{"formula": "Y3GaS6", "sg": "Cmc21", "xc": "phonons at Γ and the response to a field (r2SCAN+rVV10)", "static permittivity, as AMSET was given it": 12.5, "polar phonon's effective energy [meV]": 39}
{"formula": "SrGeSe2", "sg": "Pmc21", "xc": "phonons at Γ and the response to a field (r2SCAN)", "static permittivity, as AMSET was given it": 23.1, "polar phonon's effective energy [meV]": 21}
{"formula": "In2Te2S", "sg": "Cc", "case": "temperature: 600, bands: hse06, carriers: electrons, doping: 19", "xc": "phonons at Γ and the response to a field (r2SCAN+rVV10)", "static permittivity, as AMSET was given it": 12.3, "polar phonon's effective energy [meV]": 18}
{"formula": "K2PtSe2", "sg": "Immm", "xc": "phonons at Γ and the response to a field (r2SCAN+rVV10)", "static permittivity, as AMSET was given it": 8.6, "polar phonon's effective energy [meV]": 19}
{"formula": "Al2GeS", "sg": "I-42d", "xc": "phonons at Γ and the response to a field (r2SCAN+rVV10)", "static permittivity, as AMSET was given it": 12.1, "polar phonon's effective energy [meV]": 48}
{"formula": "Sc2GeI2", "sg": "R-3m", "case": "temperature: 900, bands: hse06, carriers: holes, doping: 19", "xc": "phonons at Γ and the response to a field (r2SCAN+rVV10)", "static permittivity, as AMSET was given it": 20.1, "polar phonon's effective energy [meV]": 31}
{"formula": "Mg3CdS4", "sg": "P-43m", "xc": "phonons at Γ and the response to a field (r2SCAN)", "static permittivity, as AMSET was given it": 6.8, "polar phonon's effective energy [meV]": 46}
{"formula": "Tl2P2S6", "sg": "Immm", "xc": "phonons at Γ and the response to a field (r2SCAN+rVV10)", "static permittivity, as AMSET was given it": 16.8, "polar phonon's effective energy [meV]": 12}
{"formula": "Sr3P4", "sg": "Fdd2", "xc": "phonons at Γ and the response to a field (r2SCAN+rVV10)", "static permittivity, as AMSET was given it": 14.3, "polar phonon's effective energy [meV]": 27}
{"formula": "RbKTe", "sg": "P4/nmm", "xc": "phonons at Γ and the response to a field (r2SCAN+rVV10)", "static permittivity, as AMSET was given it": 7.7, "polar phonon's effective energy [meV]": 12}
{"formula": "CsK2Ag3As2", "sg": "R-3m", "xc": "phonons at Γ and the response to a field (r2SCAN+rVV10)", "static permittivity, as AMSET was given it": 10.9, "polar phonon's effective energy [meV]": 15}
{"formula": "Y2Se3", "sg": "Fddd", "xc": "phonons at Γ and the response to a field (r2SCAN+rVV10)", "static permittivity, as AMSET was given it": 14.7, "polar phonon's effective energy [meV]": 29}
{"formula": "Li2SnSe3", "sg": "Cc", "xc": "phonons at Γ and the response to a field (r2SCAN+rVV10)", "static permittivity, as AMSET was given it": 8.0, "polar phonon's effective energy [meV]": 28}
{"formula": "ZnIn2SnP4", "sg": "I-4", "case": "temperature: 600, bands: hse06, carriers: electrons, doping: 19", "xc": "phonons at Γ and the response to a field (r2SCAN+rVV10)", "static permittivity, as AMSET was given it": 12.6, "polar phonon's effective energy [meV]": 41}
{"formula": "Ta2Pt3Se8", "sg": "Pbam", "xc": "phonons at Γ and the response to a field (r2SCAN)", "static permittivity, as AMSET was given it": 14.2, "polar phonon's effective energy [meV]": 11}
{"formula": "LaRhTeO6", "sg": "P-31c", "xc": "phonons at Γ and the response to a field (r2SCAN+rVV10)", "static permittivity, as AMSET was given it": 13.4, "polar phonon's effective energy [meV]": 45}
{"formula": "LiSbTeO6", "sg": "R3", "case": "temperature: 600, bands: hse06, carriers: electrons, doping: 19", "xc": "phonons at Γ and the response to a field (r2SCAN)", "static permittivity, as AMSET was given it": 12.3, "polar phonon's effective energy [meV]": 68}
{"formula": "MgCd7O8", "sg": "P3m1", "xc": "phonons at Γ and the response to a field (r2SCAN)", "static permittivity, as AMSET was given it": 10.5, "polar phonon's effective energy [meV]": 56}
{"formula": "tetradymite-type Bi2Te2Se", "sg": "R-3m", "case": "temperature: 600, carriers: holes, doping: 19", "xc": "phonons at Γ and the response to a field (r2SCAN+D4)", "static permittivity, as AMSET was given it": 60.2, "polar phonon's effective energy [meV]": 18}
{"formula": "CsInI2", "sg": "R-3m", "case": "temperature: 600, bands: hse06, carriers: electrons, doping: 19", "xc": "phonons at Γ and the response to a field (r2SCAN+rVV10)", "static permittivity, as AMSET was given it": 12.4, "polar phonon's effective energy [meV]": 11}
{"formula": "Zn4Se3S", "sg": "R3m", "xc": "phonons at Γ and the response to a field (r2SCAN+rVV10)", "static permittivity, as AMSET was given it": 9.1, "polar phonon's effective energy [meV]": 34}
{"formula": "LiGe3SbTe5", "sg": "R3m", "xc": "phonons at Γ and the response to a field (r2SCAN+rVV10)", "static permittivity, as AMSET was given it": 191.9, "polar phonon's effective energy [meV]": 21}
{"formula": "Cu2CdSiSe4", "sg": "I-42m", "case": "temperature: 300, bands: hse06, carriers: holes, doping: 19", "xc": "phonons at Γ and the response to a field (r2SCAN)", "static permittivity, as AMSET was given it": 11.2, "polar phonon's effective energy [meV]": 22}
{"formula": "Tl2Cu2HfS4", "sg": "C2/m", "xc": "phonons at Γ and the response to a field (r2SCAN)", "static permittivity, as AMSET was given it": 36.9, "polar phonon's effective energy [meV]": 21}